First-principles data

Calculations on KLiH₂S₂ in P-4m2, no. 115 (at 4 GPa) with PBEsol yield a calculated min. direct gap of 3.021 eV.